Relaxed structures from a DFT study of a Si dangling bond (backed by three O) near the interface of nitrided SiO2 on Si0.75Ge0.25(110) strained to Si

They can include metastable forms and reference structures, such as a clean host or a free molecule. Learned potentials proposed many of the starting structures, and made any amorphous part.

A reaction's end (FGe24H4N8O68Si131, net moment 1 μB), relaxed in r2SCAN:
236
Lattice="10.8886 0 0 0 11.5491 0 -0.7137 -0.4219 31.6983" pbc="T T T"
H 5.426 7.353 0.155
Si 6.907 7.46 0.164
Si 1.349 7.783 0.508
Si 2.52 5.646 0.657
Si 7.756 1.773 0.848
Si 7.987 5.492 0.874
Si 2.826 9.54 0.882
Si 6.527 11.347 0.919
Si 7.922 9.443 0.985
Si 1.275 11.365 0.981
Si 2.392 1.885 1.114
Si 6.514 3.706 1.135
Si 1.099 3.832 1.088
Ge 10.785 7.611 2.603
Si 9.306 1.78 2.697
Si 3.795 5.737 2.717
Si 9.295 5.714 2.81
Si 10.681 11.394 2.844
Si 10.577 3.767 2.91
Si 3.956 9.522 2.904
Si 9.293 9.482 2.888
Si 5.236 11.441 2.885
Si 3.814 1.758 2.964
Ge 5.114 3.758 2.997
Ge 5.276 7.569 2.984
Si 7.951 1.813 4.672
Si 2.498 5.685 4.706
Si 1.128 7.575 4.711
Si 1.129 3.77 4.773
Si 6.629 3.761 4.832
Si 7.993 5.686 4.787
Ge 2.501 9.509 4.803
Si 1.063 11.413 4.823
Si 6.594 11.462 4.794
Ge 2.445 1.79 4.878
Si 6.622 7.559 4.913
Ge 7.975 9.51 4.867
Ge 9.281 1.797 6.683
Si 3.88 5.66 6.654
Si 9.328 5.7 6.717
Si 10.688 7.603 6.691
Ge 3.896 1.818 6.826
Si 5.278 3.766 6.751
Ge 10.704 3.766 6.756
Si 5.222 7.586 6.788
Si 3.893 9.517 6.762
Si 9.323 9.501 6.821
Si 5.274 11.419 6.757
Si 10.658 11.406 6.76
Ge 2.523 5.666 8.64
Si 1.143 7.613 8.641
Ge 1.151 -0.113 8.709
Si 7.942 1.805 8.677
Si 1.156 3.716 8.723
Si 6.593 3.722 8.683
Ge 7.954 5.677 8.671
Si 6.566 7.614 8.725
Si 2.539 9.495 8.688
Si 7.96 9.508 8.737
Si 6.608 11.427 8.701
Si 2.522 1.83 8.773
Si 9.303 1.8 10.613
Si -0.189 3.691 10.641
Ge 5.232 3.741 10.641
Si 3.882 5.696 10.601
Si -0.171 7.636 10.616
Si 3.845 9.479 10.647
Si -0.222 -0.114 10.668
Ge 5.226 -0.125 10.675
Si 3.837 1.812 10.706
Ge 9.366 5.671 10.655
Si 5.232 7.599 10.654
Si 9.321 9.517 10.661
Si 7.944 1.797 12.54
Ge 2.486 5.675 12.531
Si 1.167 -0.122 12.575
Si 1.144 3.694 12.573
Si 6.597 3.697 12.589
Ge 7.938 5.669 12.636
Si 1.121 7.635 12.586
Si 6.551 7.604 12.594
Si 2.527 9.518 12.594
Ge 7.965 9.514 12.644
Si 6.584 -0.092 12.659
Si 2.524 1.787 12.657
Ge -0.175 -0.148 14.548
Ge 9.284 1.804 14.508
Si -0.238 3.748 14.462
Si 5.232 3.67 14.486
Ge 3.927 5.657 14.495
Si -0.218 7.599 14.535
Si 5.257 7.646 14.536
Si 3.897 9.559 14.523
Si 5.289 -0.115 14.646
Si 3.863 1.766 14.621
Si 9.338 5.672 14.569
Si 9.315 9.495 14.627
Si 1.104 3.728 16.349
Si 6.534 3.694 16.404
Si 2.496 5.598 16.376
Ge 1.273 7.621 16.408
Si 6.664 7.665 16.422
Si 2.421 1.817 16.515
Ge 7.929 1.79 16.536
Ge 7.908 5.644 16.503
Si 2.583 9.596 16.46
Si 1.104 -0.131 16.561
Si 8.073 9.519 16.635
Si 6.584 -0.196 16.674
Si 3.919 5.645 18.186
Si 5.222 7.567 18.217
Si 5.21 3.722 18.308
Si -0.16 3.78 18.295
Si 9.43 5.705 18.317
Si 9.343 1.875 18.45
Si -0.015 7.511 18.371
Si -0.251 -0.07 18.536
Si 3.741 1.789 18.45
Si 3.803 9.385 18.461
Si 5.074 -0.1 18.559
Si 9.475 9.386 18.604
O 0.965 3.983 19.504
O 6.334 4.013 19.519
O 2.742 8.907 19.647
H 8.486 1.94 19.667
O 3.193 5.855 19.651
O 5.971 7.452 19.678
O 0.727 0.219 19.828
O 9.05 5.941 19.932
N 0.647 7.096 19.98
O 8.617 9.038 19.976
O 5.628 0.412 20.084
N 3.156 1.423 20.114
Si 1.85 8.075 20.743
Si 1.658 1.05 20.848
Si 4.615 1.296 21.049
Si 10.28 6.345 20.955
Si 1.052 3.918 21.13
Si 6.002 4.047 21.116
Si 3.443 5.689 21.246
O 4.96 2.85 21.334
Si 5.918 7.141 21.259
O 0.884 2.345 21.479
N 5.188 5.555 21.535
Si 8.54 8.465 21.5
O 1.107 9.249 21.589
O 2.514 4.423 21.658
O 7.422 7.324 21.75
N -0.223 4.883 21.801
O 7.34 3.579 21.919
N 2.817 7.169 21.908
O 9.836 7.578 21.924
O 1.997 0.126 22.117
O 5.135 8.31 22.074
O 8.29 9.769 22.395
O 4.66 0.659 22.525
O 8.237 0.913 22.537
Si 1.706 10.225 22.723
Si 7.806 2.435 23.002
Si 3.805 8.137 22.984
O 3.079 9.553 23.258
Si 8.035 11.035 23.342
Si 10.016 4.5 23.365
O 9.186 3.098 23.566
O 8.982 5.655 23.84
Si 5.507 0.769 23.902
O 6.476 2.116 23.937
O 0.649 10.398 23.897
O 6.527 11.052 23.944
O 0.483 4.479 24.263
O 4.237 7.576 24.445
O 9.043 10.864 24.584
O 6.751 6.854 24.717
O 4.415 0.689 25.104
Si 8.164 6.187 25.12
Si -0.348 10.613 25.117
Si 5.329 6.981 25.488
Si 0.939 5.194 25.632
O 0.798 6.83 25.591
O 4.825 5.519 25.888
O 9.049 7.28 25.885
O 0.054 0.391 25.95
O 2.405 4.644 26.039
F 7.847 4.964 26.07
O -0.225 9.299 26.064
Si -0.363 7.715 26.358
Si 4.146 -0.066 26.513
O 4.972 10.115 26.498
O -0.22 4.776 26.683
Si 3.842 4.684 26.826
O 5.541 7.734 26.918
O 2.617 11.074 26.916
O 4.647 3.288 27.043
Si -0.436 0.794 27.438
O 8.961 0.16 27.592
Si 5.623 9.18 27.632
O 4.748 0.81 27.721
O -0.421 2.376 27.657
O 7.155 9.657 27.836
O -0.267 7.445 27.949
Si -0.156 3.917 28.032
Si 4.86 2.297 28.31
O 3.597 5.33 28.298
Si 1.895 10.736 28.344
O 0.605 0.135 28.496
O 1.504 9.184 28.587
Si 8.201 10.652 28.552
O 1.308 4.142 28.66
O 9.658 4.489 29.092
O 4.811 9.242 29.064
O 6.22 2.296 29.191
Si 0.709 7.877 29.159
O 9.349 9.734 29.22
O 3.646 2.689 29.287
Si 2.334 5.209 29.318
O 1.766 6.704 29.445
O 2.951 11.06 29.545
O 7.404 -0.04 29.667
O 8.658 2.29 29.941
Si 7.273 1.501 30.165
Si 3.997 10.025 30.25
Si 9.224 3.716 30.44
H 6.597 7.139 30.423
H 2.697 0.978 30.739
N -0.081 8.053 30.694
Si 9.743 9.41 30.749
Si 3.435 3.097 30.836
N 2.645 4.642 30.908
O 3.133 9.069 31.247
O 4.958 10.917 31.191
O -0.388 3.347 31.337
O 8.204 4.636 31.268
N 2.643 1.728 31.421
O -0.427 10.736 31.362
O 4.88 3.364 31.485
O 8.4 9.096 31.549

A reaction's end (FGe24H4N8O68Si131, net moment 1 μB), relaxed in r2SCAN:
236
Lattice="10.8886 0 0 0 11.5491 0 -0.7137 -0.4219 31.6983" pbc="T T T"
Si 1.345 7.775 0.511
Si 2.515 5.643 0.678
Si 7.766 1.771 0.873
Si 7.951 5.511 0.918
Si 6.68 7.491 0.898
Si 2.808 9.545 0.876
Si 6.545 11.344 0.922
Si 7.954 9.452 1.011
Si 1.232 11.348 0.984
Si 2.331 1.886 1.07
Si 6.507 3.693 1.139
Si 1.06 3.858 1.094
Ge 10.788 7.606 2.608
Si 9.312 1.781 2.722
Si 3.776 5.72 2.738
Si 9.308 5.695 2.822
Si 3.78 1.745 2.927
Si 10.589 3.758 2.947
Ge 5.301 7.536 2.859
Si 3.952 9.499 2.89
Si 9.338 9.511 2.889
Si 5.221 11.428 2.871
Si 10.711 11.415 2.886
Ge 5.098 3.741 2.996
Si 7.945 1.806 4.684
Si 2.493 5.674 4.719
Si 1.127 7.567 4.718
Si 1.139 3.757 4.799
Si 6.619 3.751 4.832
Si 7.979 5.681 4.782
Ge 2.514 9.494 4.798
Ge 7.965 9.502 4.841
Si 6.583 11.457 4.785
Ge 2.463 1.784 4.881
Si 6.598 7.553 4.851
Si 1.089 11.407 4.85
Ge 9.28 1.787 6.69
Si 3.882 5.657 6.659
Si 9.32 5.694 6.713
Si 10.68 7.598 6.69
Ge 3.906 1.813 6.83
Si 5.28 3.762 6.757
Ge 10.697 3.758 6.765
Si 5.231 7.581 6.756
Si 3.895 9.507 6.763
Si 9.312 9.494 6.806
Si 5.276 11.409 6.758
Si 10.657 11.395 6.766
Ge 2.522 5.662 8.641
Si 1.139 7.608 8.641
Si 7.942 1.798 8.683
Si 1.155 3.712 8.729
Si 6.596 3.717 8.687
Ge 7.955 5.671 8.672
Si 6.566 7.608 8.704
Si 2.538 9.487 8.688
Si 7.961 9.502 8.732
Ge 1.149 11.428 8.714
Si 6.609 11.419 8.701
Si 2.52 1.824 8.77
Si 9.305 1.794 10.617
Si -0.188 3.687 10.646
Ge 5.231 3.736 10.643
Si 3.882 5.693 10.601
Si -0.17 7.632 10.618
Si 5.235 7.595 10.641
Si 3.845 9.473 10.646
Si -0.221 -0.12 10.673
Ge 5.226 -0.13 10.675
Si 3.837 1.807 10.704
Ge 9.367 5.666 10.657
Si 9.321 9.511 10.659
Si 7.945 1.794 12.543
Ge 2.489 5.673 12.534
Si 1.17 -0.127 12.579
Si 1.146 3.692 12.578
Si 6.597 3.694 12.591
Ge 7.939 5.666 12.637
Si 1.123 7.632 12.588
Si 6.552 7.6 12.587
Si 2.53 9.514 12.596
Ge 7.967 9.51 12.643
Si 6.585 -0.096 12.658
Si 2.526 1.784 12.657
Ge 9.287 1.801 14.511
Si -0.236 3.746 14.467
Si 5.235 3.668 14.489
Ge 3.93 5.655 14.498
Si -0.216 7.596 14.538
Si 5.261 7.643 14.535
Si 3.9 9.556 14.526
Ge -0.172 -0.151 14.551
Si 5.292 -0.118 14.646
Si 3.866 1.764 14.621
Si 9.339 5.67 14.572
Si 9.317 9.492 14.628
Si 1.107 3.728 16.354
Si 6.54 3.694 16.406
Si 2.5 5.597 16.381
Ge 1.274 7.619 16.414
Si 6.666 7.664 16.426
Si 2.425 1.816 16.515
Ge 7.934 1.788 16.54
Ge 7.914 5.644 16.509
Si 2.586 9.593 16.464
Si 1.108 -0.133 16.563
Si 8.078 9.516 16.64
Si 6.59 -0.199 16.672
Si 3.925 5.645 18.191
Si 5.225 7.568 18.224
Si 5.218 3.723 18.31
Si -0.154 3.779 18.302
Si 9.436 5.704 18.326
Si 3.751 1.791 18.446
Si -0.011 7.512 18.38
Si -0.244 -0.069 18.54
Si 9.348 1.874 18.455
Si 3.805 9.386 18.467
Si 5.081 -0.101 18.554
Si 9.479 9.388 18.613
O 0.97 3.98 19.512
O 6.34 4.011 19.523
H 8.49 1.937 19.672
O 3.2 5.854 19.657
O 5.971 7.456 19.687
O 2.747 8.911 19.659
O 0.739 0.22 19.829
O 9.059 5.938 19.941
N 0.653 7.098 19.988
O 8.626 9.047 19.99
O 5.642 0.414 20.075
N 3.171 1.427 20.11
Si 1.675 1.05 20.845
Si 1.857 8.075 20.754
Si 4.629 1.293 21.044
Si 10.288 6.344 20.965
Si 1.061 3.915 21.137
Si 6.013 4.044 21.121
O 4.972 2.845 21.342
Si 3.453 5.687 21.251
Si 5.926 7.142 21.268
O 0.9 2.341 21.485
N 5.198 5.553 21.541
Si 8.551 8.471 21.513
O 1.116 9.246 21.608
O 2.526 4.42 21.663
N -0.209 4.884 21.811
O 7.43 7.331 21.755
O 7.354 3.578 21.922
N 2.825 7.166 21.915
O 9.845 7.579 21.931
O 2.034 0.119 22.103
O 5.142 8.306 22.091
O 8.305 9.773 22.414
O 4.681 0.64 22.515
O 8.258 0.916 22.569
Si 1.723 10.232 22.73
Si 7.818 2.441 23.015
Si 3.811 8.13 22.997
O 3.085 9.545 23.279
Si 10.031 4.509 23.38
Si 8.057 11.035 23.37
O 9.196 3.11 23.578
Si 5.517 0.764 23.897
O 6.465 2.125 23.924
O 9.012 5.675 23.855
O 0.669 10.454 23.898
O 6.545 11.057 23.967
O 0.507 4.48 24.27
O 4.242 7.559 24.457
O 9.065 10.853 24.611
O 6.771 6.871 24.724
O 4.416 0.692 25.096
Si -0.314 10.647 25.133
Si 8.199 6.199 25.171
Si 5.352 6.99 25.496
Si 0.949 5.196 25.642
O 0.833 6.834 25.604
O 9.091 7.388 25.825
O 4.859 5.52 25.917
O 0.063 0.439 25.961
O 2.419 4.64 26.062
O -0.131 9.339 26.082
Si -0.32 7.752 26.349
H 6.547 3.314 26.371
Si 4.138 -0.062 26.504
F 7.43 3.052 26.521
O 4.968 10.123 26.503
O -0.229 4.779 26.677
Si 3.851 4.703 26.849
O 5.552 7.747 26.927
O 2.611 11.076 26.913
O 4.715 3.322 27.072
Si -0.43 0.824 27.453
O 8.98 0.164 27.599
Si 5.625 9.194 27.639
O 4.727 0.83 27.708
O -0.431 2.401 27.712
O -0.246 7.455 27.94
O 7.148 9.692 27.852
Si -0.188 3.953 28.049
Si 4.849 2.293 28.34
O 3.594 5.335 28.319
Si 1.898 10.75 28.35
O 0.618 0.161 28.508
O 1.5 9.206 28.614
Si 8.217 10.667 28.561
O 1.272 4.193 28.685
O 9.617 4.563 29.081
O 4.813 9.238 29.07
Si 0.708 7.89 29.166
O 9.354 9.724 29.218
O 6.173 2.263 29.257
O 3.615 2.715 29.273
Si 2.325 5.233 29.339
O 1.788 6.738 29.462
O 2.969 11.072 29.54
O 7.461 -0.015 29.697
O 8.602 2.399 29.972
Si 7.279 1.516 30.203
Si 4.004 10.027 30.254
Si 9.132 3.846 30.444
H 2.676 0.978 30.714
N -0.1 8.03 30.696
Si 3.412 3.101 30.835
Si 9.674 9.343 30.751
N 2.641 4.652 30.922
O 8.078 4.805 31.208
O 4.981 10.908 31.19
O 3.127 9.084 31.25
N 2.594 1.734 31.388
O -0.511 3.509 31.394
H 5.065 7.109 31.409
O 8.283 8.933 31.439
O 4.857 3.333 31.497
O -0.574 10.663 31.457

A reaction's end (FGe24H4N8O68Si131, net moment 1 μB), relaxed in r2SCAN:
236
Lattice="10.8886 0 0 0 11.5491 0 -0.7137 -0.4219 31.6983" pbc="T T T"
Si 1.351 7.772 0.513
Si 2.523 5.64 0.674
Si 7.767 1.772 0.863
Si 7.963 5.51 0.923
Si 6.689 7.489 0.9
Si 2.816 9.54 0.877
Si 6.55 11.343 0.922
Si 7.96 9.451 1.017
Si 1.243 11.348 0.984
Si 2.344 1.884 1.075
Si 6.516 3.695 1.143
Si 1.071 3.854 1.095
Ge 10.795 7.605 2.61
Si 9.316 1.78 2.715
Si 3.78 5.72 2.737
Si 9.318 5.695 2.826
Si 3.787 1.743 2.933
Si 10.596 3.755 2.946
Ge 5.308 7.534 2.859
Si 3.96 9.498 2.89
Si 9.345 9.511 2.892
Si 5.228 11.428 2.873
Si 10.718 11.415 2.884
Ge 5.102 3.741 2.996
Si 7.95 1.806 4.679
Si 2.497 5.674 4.719
Si 1.133 7.568 4.72
Si 1.144 3.756 4.8
Si 6.624 3.75 4.831
Si 7.985 5.681 4.783
Ge 2.519 9.494 4.798
Ge 7.97 9.501 4.842
Si 6.588 11.457 4.786
Ge 2.468 1.783 4.885
Si 6.604 7.552 4.851
Si 1.094 11.407 4.851
Ge 9.283 1.787 6.687
Si 3.885 5.657 6.659
Si 9.324 5.694 6.714
Si 10.684 7.598 6.691
Ge 3.91 1.813 6.833
Si 5.284 3.762 6.756
Ge 10.7 3.758 6.765
Si 5.235 7.581 6.755
Si 3.899 9.507 6.763
Si 9.315 9.494 6.808
Si 5.28 11.409 6.758
Si 10.66 11.395 6.766
Ge 2.524 5.663 8.64
Si 1.141 7.609 8.641
Si 7.944 1.798 8.681
Si 1.157 3.713 8.729
Si 6.598 3.718 8.687
Ge 7.957 5.672 8.672
Si 6.568 7.609 8.703
Si 2.54 9.488 8.687
Si 7.962 9.502 8.732
Ge 1.151 11.429 8.714
Si 6.612 11.42 8.702
Si 2.522 1.825 8.772
Si 9.306 1.796 10.617
Si -0.187 3.688 10.646
Ge 5.232 3.738 10.642
Si 3.883 5.694 10.601
Si -0.169 7.634 10.618
Si 5.235 7.596 10.639
Si 3.846 9.475 10.646
Si -0.221 -0.118 10.672
Ge 5.226 -0.129 10.675
Si 3.837 1.808 10.706
Ge 9.368 5.668 10.657
Si 9.322 9.513 10.659
Si 7.944 1.796 12.542
Ge 2.488 5.675 12.532
Si 1.169 -0.124 12.579
Si 1.146 3.693 12.577
Si 6.597 3.696 12.59
Ge 7.938 5.668 12.636
Si 1.123 7.634 12.589
Si 6.551 7.602 12.585
Si 2.529 9.516 12.595
Ge 7.966 9.512 12.643
Si 6.584 -0.094 12.659
Si 2.525 1.786 12.658
Ge 9.284 1.804 14.51
Si -0.238 3.748 14.466
Si 5.232 3.671 14.488
Ge 3.928 5.658 14.497
Si -0.218 7.599 14.538
Si 5.258 7.646 14.531
Si 3.898 9.559 14.525
Ge -0.174 -0.149 14.55
Si 5.289 -0.115 14.647
Si 3.864 1.767 14.623
Si 9.337 5.673 14.572
Si 9.314 9.495 14.628
Si 1.103 3.73 16.353
Si 6.534 3.696 16.406
Si 2.496 5.6 16.379
Ge 1.271 7.623 16.412
Si 6.662 7.667 16.421
Si 2.421 1.819 16.517
Ge 7.929 1.792 16.539
Ge 7.908 5.647 16.507
Si 2.584 9.596 16.463
Si 1.105 -0.13 16.563
Si 8.073 9.52 16.639
Si 6.585 -0.195 16.675
Si 3.918 5.649 18.189
Si 5.222 7.57 18.219
Si 5.209 3.725 18.309
Si -0.16 3.784 18.299
Si 9.43 5.709 18.322
Si -0.016 7.516 18.377
Si -0.25 -0.066 18.539
Si 3.742 1.792 18.451
Si 9.344 1.879 18.453
Si 3.802 9.388 18.467
Si 5.075 -0.098 18.56
Si 9.475 9.391 18.61
O 0.964 3.989 19.509
O 6.332 4.016 19.52
H 8.486 1.942 19.67
O 3.193 5.861 19.654
O 5.977 7.453 19.677
O 2.74 8.915 19.655
O 0.729 0.223 19.831
O 9.051 5.945 19.938
N 0.646 7.103 19.987
O 8.62 9.049 19.987
O 5.632 0.417 20.083
N 3.159 1.427 20.116
Si 1.661 1.055 20.85
Si 1.849 8.082 20.752
Si 4.618 1.299 21.05
Si 10.28 6.35 20.961
Si 1.053 3.923 21.134
Si 6.003 4.051 21.117
Si 3.444 5.695 21.25
O 4.963 2.852 21.339
Si 5.921 7.146 21.259
O 0.887 2.35 21.482
N 5.19 5.56 21.537
Si 8.544 8.473 21.509
O 1.106 9.254 21.603
O 2.515 4.429 21.661
N -0.222 4.888 21.808
O 7.423 7.334 21.755
O 7.344 3.587 21.918
N 2.818 7.175 21.913
O 9.837 7.581 21.932
O 2.001 0.131 22.119
O 5.136 8.316 22.072
O 8.301 9.773 22.413
O 4.666 0.656 22.524
O 8.241 0.92 22.542
Si 1.711 10.234 22.731
Si 7.806 2.442 23.002
Si 3.809 8.144 22.987
O 3.085 9.56 23.263
Si 10.018 4.505 23.372
Si 8.045 11.045 23.353
O 9.184 3.106 23.572
Si 5.508 0.771 23.903
O 6.469 2.125 23.929
O 8.989 5.662 23.852
O 0.664 10.419 23.914
O 6.536 11.061 23.955
O 0.485 4.48 24.269
O 4.245 7.585 24.447
O 9.057 10.887 24.595
O 6.756 6.856 24.718
O 4.413 0.689 25.102
Si 8.171 6.2 25.129
Si -0.335 10.634 25.133
Si 5.336 6.989 25.492
Si 0.936 5.198 25.639
O 0.798 6.835 25.593
O 4.821 5.533 25.9
O 9.053 7.302 25.887
O 0.067 0.413 25.969
O 2.402 4.648 26.05
F 7.854 4.986 26.09
O -0.214 9.314 26.073
Si -0.356 7.728 26.361
Si 4.142 -0.064 26.512
H 7.418 2.21 26.531
O 4.969 10.118 26.502
O -0.223 4.778 26.687
Si 3.839 4.693 26.833
O 5.562 7.745 26.918
O 2.614 11.071 26.92
O 4.646 3.297 27.045
Si -0.422 0.814 27.458
O 8.984 0.161 27.603
Si 5.629 9.189 27.636
O 4.736 0.817 27.72
O -0.436 2.395 27.699
O 7.152 9.688 27.849
O -0.255 7.449 27.951
Si -0.177 3.945 28.053
Si 4.851 2.302 28.311
O 3.59 5.333 28.306
Si 1.903 10.744 28.356
O 0.623 0.159 28.517
O 1.496 9.199 28.608
Si 8.214 10.665 28.565
O 1.282 4.17 28.691
O 9.628 4.553 29.086
O 4.818 9.23 29.069
O 6.198 2.289 29.207
Si 0.709 7.883 29.169
O 9.353 9.728 29.224
O 3.636 2.703 29.284
Si 2.332 5.222 29.335
O 1.781 6.723 29.461
O 2.971 11.06 29.549
O 7.449 -0.008 29.687
O 8.609 2.392 29.972
Si 7.269 1.527 30.184
Si 4.01 10.017 30.256
Si 9.143 3.838 30.449
H 2.703 0.977 30.728
N -0.095 8.031 30.7
Si 3.432 3.099 30.837
Si 9.681 9.344 30.756
N 2.653 4.648 30.921
O 8.091 4.798 31.215
O 4.986 10.898 31.191
O 3.134 9.071 31.252
N 2.62 1.732 31.402
O -0.502 3.494 31.397
H 5.076 7.106 31.409
O 8.29 8.936 31.445
O 4.879 3.342 31.493
O -0.564 10.665 31.458

A reaction's end (FGe24H3N8O68Si131), relaxed in r2SCAN:
235
Lattice="10.8886 0 0 0 11.5491 0 -0.7137 -0.4219 31.6983" pbc="T T T"
Si 1.351 7.773 0.513
Si 2.524 5.641 0.674
Si 7.766 1.774 0.863
Si 7.963 5.511 0.923
Si 6.69 7.49 0.899
Si 2.815 9.541 0.877
Si 6.55 11.344 0.922
Si 7.961 9.453 1.016
Si 1.242 11.349 0.984
Si 2.345 1.885 1.076
Si 6.516 3.697 1.143
Si 1.072 3.855 1.096
Ge 10.795 7.607 2.61
Si 9.317 1.781 2.714
Si 3.781 5.722 2.738
Si 9.317 5.696 2.826
Si 3.788 1.745 2.934
Si 10.597 3.757 2.947
Ge 5.309 7.536 2.859
Si 3.96 9.5 2.89
Si 9.345 9.512 2.892
Si 5.229 11.429 2.873
Si 10.718 11.416 2.884
Ge 5.102 3.743 2.997
Si 7.951 1.807 4.679
Si 2.498 5.675 4.719
Si 1.134 7.569 4.72
Si 1.144 3.757 4.801
Si 6.624 3.752 4.832
Si 7.985 5.682 4.784
Ge 2.52 9.495 4.798
Ge 7.971 9.503 4.842
Si 6.589 11.458 4.787
Ge 2.469 1.784 4.886
Si 6.604 7.553 4.852
Si 1.095 11.408 4.851
Ge 9.283 1.788 6.687
Si 3.886 5.658 6.659
Si 9.325 5.695 6.714
Si 10.685 7.599 6.691
Ge 3.911 1.814 6.833
Si 5.285 3.763 6.758
Ge 10.701 3.759 6.766
Si 5.235 7.582 6.756
Si 3.899 9.508 6.763
Si 9.316 9.495 6.808
Si 5.281 11.41 6.758
Si 10.661 11.396 6.766
Ge 2.525 5.664 8.641
Si 1.143 7.61 8.642
Si 7.945 1.799 8.682
Si 1.158 3.713 8.729
Si 6.599 3.718 8.688
Ge 7.958 5.673 8.672
Si 6.569 7.61 8.704
Si 2.541 9.489 8.688
Si 7.964 9.503 8.732
Ge 1.152 11.43 8.715
Si 6.613 11.421 8.703
Si 2.523 1.825 8.772
Si 9.306 1.796 10.617
Si -0.186 3.688 10.647
Ge 5.233 3.738 10.643
Si 3.884 5.694 10.601
Si -0.168 7.634 10.618
Si 5.236 7.596 10.64
Si 3.847 9.475 10.647
Si -0.22 -0.118 10.673
Ge 5.227 -0.128 10.676
Si 3.838 1.809 10.707
Ge 9.368 5.668 10.658
Si 9.323 9.513 10.659
Si 7.945 1.796 12.543
Ge 2.489 5.675 12.533
Si 1.169 -0.124 12.58
Si 1.146 3.693 12.578
Si 6.598 3.696 12.592
Ge 7.939 5.668 12.637
Si 1.123 7.634 12.589
Si 6.552 7.602 12.586
Si 2.53 9.516 12.595
Ge 7.967 9.512 12.643
Si 6.585 -0.094 12.66
Si 2.526 1.786 12.659
Ge 9.285 1.803 14.511
Si -0.237 3.748 14.467
Si 5.233 3.67 14.489
Ge 3.929 5.657 14.497
Si -0.217 7.599 14.538
Si 5.259 7.646 14.532
Si 3.899 9.558 14.526
Ge -0.173 -0.149 14.552
Si 5.29 -0.116 14.648
Si 3.865 1.766 14.624
Si 9.338 5.672 14.572
Si 9.315 9.494 14.629
Si 1.104 3.73 16.354
Si 6.535 3.696 16.407
Si 2.497 5.599 16.38
Ge 1.273 7.622 16.413
Si 6.663 7.667 16.422
Si 2.422 1.818 16.518
Ge 7.931 1.791 16.54
Ge 7.909 5.646 16.508
Si 2.586 9.595 16.465
Si 1.106 -0.131 16.565
Si 8.074 9.52 16.639
Si 6.586 -0.195 16.676
Si 3.92 5.648 18.19
Si 5.223 7.569 18.22
Si 5.211 3.724 18.311
Si -0.159 3.783 18.301
Si 9.431 5.708 18.323
Si -0.014 7.514 18.378
Si -0.249 -0.067 18.541
Si 3.743 1.791 18.452
Si 9.345 1.877 18.455
Si 3.804 9.388 18.469
Si 5.077 -0.098 18.561
Si 9.476 9.39 18.61
O 0.966 3.988 19.509
O 6.334 4.014 19.523
H 8.485 1.94 19.671
O 3.195 5.861 19.655
O 5.979 7.452 19.678
O 2.741 8.915 19.657
O 0.73 0.222 19.833
O 9.052 5.944 19.938
N 0.648 7.102 19.988
O 8.621 9.047 19.987
O 5.633 0.417 20.084
N 3.16 1.425 20.118
Si 1.85 8.082 20.753
Si 1.662 1.054 20.852
Si 10.282 6.349 20.962
Si 4.62 1.299 21.051
Si 1.055 3.922 21.135
Si 6.003 4.05 21.12
O 4.961 2.853 21.341
Si 3.445 5.695 21.25
Si 5.922 7.145 21.26
O 0.888 2.349 21.483
N 5.191 5.56 21.538
Si 8.545 8.471 21.509
O 1.107 9.253 21.605
O 2.517 4.428 21.662
N -0.22 4.887 21.808
O 7.424 7.331 21.756
O 7.341 3.585 21.924
N 2.82 7.175 21.914
O 9.838 7.58 21.933
O 2.002 0.131 22.122
O 5.138 8.316 22.071
O 8.3 9.772 22.412
O 4.67 0.657 22.526
O 8.239 0.918 22.541
Si 1.712 10.233 22.734
Si 7.807 2.44 23.006
Si 3.812 8.144 22.987
O 3.088 9.56 23.262
Si 10.02 4.502 23.372
Si 8.044 11.043 23.352
O 9.187 3.103 23.572
Si 5.511 0.77 23.906
O 6.476 2.12 23.942
O 8.991 5.66 23.852
O 0.668 10.415 23.918
O 6.536 11.057 23.956
O 0.487 4.478 24.269
O 4.249 7.587 24.448
O 9.058 10.886 24.592
O 6.757 6.851 24.72
O 4.413 0.687 25.103
Si 8.171 6.192 25.13
Si -0.336 10.631 25.134
Si 5.338 6.989 25.493
Si 0.937 5.196 25.639
O 0.798 6.834 25.593
O 4.82 5.533 25.9
O 9.051 7.289 25.895
O 0.064 0.409 25.973
O 2.402 4.647 26.051
F 7.853 4.971 26.082
O -0.222 9.31 26.073
Si -0.358 7.723 26.363
Si 4.139 -0.064 26.513
O 4.961 10.115 26.504
O -0.223 4.777 26.688
Si 3.84 4.691 26.834
O 5.566 7.744 26.919
O 2.611 11.078 26.923
O 4.647 3.296 27.046
Si -0.426 0.814 27.46
O 8.975 0.171 27.604
Si 5.627 9.189 27.637
O 4.74 0.816 27.718
O -0.434 2.395 27.7
O 7.149 9.693 27.848
O -0.253 7.447 27.953
Si -0.176 3.945 28.054
Si 4.851 2.302 28.311
O 3.591 5.332 28.308
Si 1.9 10.745 28.358
O 0.618 0.156 28.52
O 1.497 9.199 28.606
Si 8.211 10.669 28.565
O 1.283 4.171 28.692
O 9.629 4.552 29.087
O 4.817 9.23 29.07
O 6.204 2.29 29.198
Si 0.711 7.883 29.17
O 9.351 9.731 29.222
O 3.637 2.699 29.285
Si 2.334 5.223 29.336
O 1.784 6.725 29.463
O 2.969 11.061 29.55
O 7.447 -0.009 29.691
O 8.61 2.392 29.975
Si 7.269 1.529 30.184
Si 4.009 10.017 30.256
Si 9.144 3.838 30.45
H 2.706 0.976 30.731
N -0.094 8.033 30.699
Si 3.433 3.099 30.838
Si 9.681 9.347 30.753
N 2.655 4.649 30.922
O 8.093 4.799 31.216
O 4.984 10.899 31.191
O 3.133 9.071 31.251
N 2.621 1.733 31.404
O -0.5 3.494 31.397
H 5.075 7.107 31.41
O 8.292 8.937 31.445
O 4.882 3.341 31.49
O -0.563 10.667 31.456
